When tetragonal Cs2SiCl2F4 (I4/mmm, tetragonal) is calculated with r2SCAN+rVV10, the effective mass of electrons is 0.50 m_0.
When cubic V2CoNi3Sn2 (Pn-3m, cubic) is calculated with SCAN, the net spin moment is 0.67 μB per atom.
When LaPd2Si2 (I4/mmm) is calculated with PET-MAD-S 1.6 (machine-learned potential), the E_form is -0.98 eV atom⁻¹.
We ran DFT-PBE on a slab model of the (10-10) surface of AlCu (around 7 Å thick, {211} surface in the parent cubic setting, substitutional Ru on the outermost Cu sites) and found that its workfunction is 4.19 eV.
We ran rev-vdW-DF2 on the hexagonal HfN(11-20) surface (P63mc, hexagonal) (film thickness 8.6 Å) and found that its workfunction is 3.73 eV. Experimentally, HfN (Fm-3m) has a work function of 3.7 eV.
When a two-dimensional structure of orthorhombic CeLaTe6 (Amm2, orthorhombic) (1-layer) is calculated with PBE+D3(BJ), the calculated energy band gap is 0.00 eV.
We ran DFT-PBEsol on a neutral N vacancy (next to 5 Hf and 1 Zr) in Hf3ZrN4 (P4/mmm) (32-atom cell) and found that its density of states N(E) averaged over approximately EF ± 0.4 eV is 0.311 states/eV per atom.
When a B atom occupying a Si lattice site (site 2 of 9) in monoclinic GeSi3 (Cm, monoclinic) (5.56% B-doped) is calculated with DFT-PBEsol, the lattice constant a is 20.01 Å, the lattice parameter b is 3.824 Å, the unit-cell edge length c is 6.646 Å, the doped-site bond distance d_avg, averaged over the 4 nearest neighbours is 2.092 Å and the volume change per atom is -3.765 %.
We ran DFT-PBE on tetragonal MoGeSi (I4mm, tetragonal) and found that its elastic stiffness c33 is 386.9 GPa and its elastic stiffness c44 is 162.6 GPa.
When orthorhombic Mg3TeSe2 (Cmc21, orthorhombic) is calculated with r2SCAN+D3(BJ), the E_form is -1.32 eV atom⁻¹.
When a two-dimensional structure of GaS is calculated with optB86b-vdW, the IP is 6.40 eV.
We ran PET-OMat-S (machine-learned potential) on tetragonal HfTiAg (I4mm, tetragonal) and found that its E_form is -0.08 eV atom⁻¹.